DFT results

Task: estimate the v2-sregTM result for orthorhombic Ag2MgTeSe4(110) surface in Imma (13.9-Å-thick slab).
Answer: work function φ 4.91 eV

Task: estimate the r²SCAN+SOC result for tetragonal Pd7Mo(100) surface in I4/mmm (7.8-Å-thick slab).
Answer: work function φ 4.87 eV

Q: What does HSE06 give for tetragonal Ni5Ir4(110) surface in I4/mmm (11.0-Å-thick slab)?
A: The work function φ is 5.20 eV.

Task: estimate the r²SCAN result for tetragonal Zn4Ag4Au(110) surface in I4/mmm (12.4-Å-thick slab) (remark: doubtful).
Answer: work function φ 4.36 eV

Task: estimate the LDA result for a neutral Sr vacancy in a sheet of SrGe2As2 (35-atom cell) (remark: doubtful).
Answer: work function φ 4.91 eV

Task: estimate the HSE12s result for tetragonal Cu2NiIr(110) surface in P4mm (9.2-Å-thick slab).
Answer: work function φ 4.81 eV

Task: estimate the r²SCAN+rVV10 result for rhombohedral Cu2NiSr(10-10) surface in R-3m (5.9-Å-thick slab).
Answer: work function φ 3.51 eV

Task: estimate the HSE06 result for cubic HfPo(001) surface in Fm-3m (8.9-Å-thick slab).
Answer: work function φ 3.41 eV

Task: estimate the PBEsol result for orthorhombic Al6RhIr5(010) surface in Cmmm (6.3-Å-thick slab).
Answer: work function φ 5.06 eV

Q: What does PBEsol give for tetragonal NiCaPN(100) surface in P4/nmm (10.9-Å-thick slab)?
A: The work function φ is 3.36 eV.

Task: estimate the HSE03 result for the (100) surface of TiNb2Mo3 in Cmm2 (9.5 Å film).
Answer: work function φ 3.67 eV

Task: estimate the PBEsol result for a neutral Te vacancy (next to 2 V and 1 Zr) in a sheet of Zr2VTe6 (27-atom cell).
Answer: work function φ 4.79 eV

Q: What does PBEsol give for a thin (11-20)-oriented layer of MoTiC (thickness ≈ 8 Å, Al substituted for the outermost Ti)?
A: The work function φ is 4.14 eV.

Task: estimate the r²SCAN result for cubic Ga2Ta3N(001) surface in P4_132 (5.2-Å-thick slab).
Answer: work function φ 3.81 eV

Task: estimate the r²SCAN result for trigonal Mo3TaTi2(11-20) surface in P3m1 (4.5-Å-thick slab).
Answer: work function φ 4.56 eV

Task: estimate the r²SCAN result for a thin (0001)-oriented layer of Al4Ir2Mn (with a thickness of about 13 Å, orientation given in the ordered crystal's own axes).
Answer: work function φ 4.17 eV